Simulation summary

ordered Cd0.5Zn0.5Te (11-20) (space group P3m1, trigonal), 6.6 Å film by PBE0@PBE -> conduction band minimum below the vacuum level 2.95 eV